{"formula": "(101) face of alpha-cristobalite SiO2 carrying 4.9 hydroxyls per square nanometre as single silanols", "case": "O atom (in C7H11HfO2; bonded to C and Hf; accepting an H bond from O) of the adsorbed product of the step O-Hf(MeCp)2(OMe)* + H2O → O-Hf(MeCp)(OH)(OMe)* + MeCpH (earlier: Hf(MeCp)2Me(OMe) binds at O-H and loses Me as CH4), surface coverage 0.61 nm⁻²", "xc": "HSE06 ΔSCF on r2SCAN+rVV10 geometries", "remark": "its lab check passed, but had no case like this; the product may have lower forms", "core-level O 1s binding energy (from the vacuum level of the adsorbate-free surface, calibrated to one measured line) [eV]": 537.25, "core-level O 1s binding-energy shift (relative to the substrate's own line) [eV]": -0.70}
{"formula": "(-111)-oriented monoclinic HfO2 after surface hydroxylation (2.3 × 10¹⁴ terminal and 2.3 × 10¹⁴ bridging OH groups/cm²)", "case": "O atom (in C5H7O2; bonded to C, and to Hf of the surface; accepting an H bond from O; one of 2 alike) of reacted acetylacetone (enol) (split into C5H7O2 (on Hf) and H (on O)), surface coverage 0.76 nm⁻²", "xc": "r2SCAN ΔSCF on r2SCAN+rVV10 geometries", "remark": "its lab check passed, but had no case like this; other products may be lower", "core-level O 1s binding energy (from the vacuum level of the adsorbate-free surface, calibrated to one measured line) [eV]": 536.76, "core-level O 1s binding-energy shift (relative to the substrate's own line) [eV]": 1.55, "initial-state part of the O 1s shift (relative to the substrate's own line) [eV]": 0.77, "final-state (screening) part of the O 1s shift (relative to the substrate's own line) [eV]": 0.78}
{"formula": "surface-hydroxylated (0001) α-Al2O3 (areal density of bridging OH = 15.3 nm⁻²)", "case": "O atom (in C2H6AlO3; bonded to 2 O) of the adsorbed product of the step O-AlMe2* + O3 → O-AlMe(OOOMe)* (earlier: AlMe3 monomer binds at O-H and loses Me as CH4), surface coverage 0.73 nm⁻²", "xc": "PBEsol ΔSCF on r2SCAN+rVV10 geometries", "remark": "its lab check passed, but had no case like this; the product may have lower forms; less sure, as electrons probably drifted into a level that the hole pulls down", "core-level O 1s binding energy (from the vacuum level of the adsorbate-free surface, calibrated to one measured line) [eV]": 538.56, "core-level O 1s binding-energy shift (relative to the substrate's own line) [eV]": 4.21}
{"formula": "pristine surface of amorphous InGaZnO4", "case": "O atom (bonded to N) of intact adsorbed N2O, surface coverage 0.86 nm⁻²", "xc": "PBEsol ΔSCF on r2SCAN+rVV10 geometries", "remark": "its lab check passed, but had no case like this; one small patch, and a learned potential made the glass; less sure, as electrons probably drifted into a level that the hole pulls down", "core-level O 1s binding energy (from the vacuum level of the adsorbate-free surface, calibrated to one measured line) [eV]": 541.41, "core-level O 1s binding-energy shift (relative to the substrate's own line) [eV]": 5.33}
{"formula": "clean Si(100)-p(2×2) surface with asymmetric dimers", "case": "O atom (bonded to C, and to Si of the surface; O-C 1.20 Å, O-surface Si 1.95 Å) of intact adsorbed Cr(CO)6, surface coverage 0.85 nm⁻²", "xc": "r2SCAN ΔSCF on r2SCAN+rVV10 geometries", "remark": "its lab check passed, but had no case like this; less sure, as electrons probably drifted into a level that the hole pulls down", "core-level O 1s binding energy (from the vacuum level of the adsorbate-free surface, calibrated to one measured line) [eV]": 538.80}